Calculated properties

ordered Mg0.5Zn0.5Te (I-42d), +0.5% (110) biaxial strain / PBEsol (remark: without LO-TO splitting) / highest phonon wavenumber at q = 0 (without LO–TO splitting) 254 1/cm
AgTlGeCl6 (P312) / HSE06 / K0 15 GPa
Pt3Au6ZnHg2 (Cmm2), -2% (100) biaxial strain / GAM / average volume per atom 18.1 Å³ per atom
MgAlBF8 (Cm) / vdW-DF2 / average volume per atom 13.2 Å³ per atom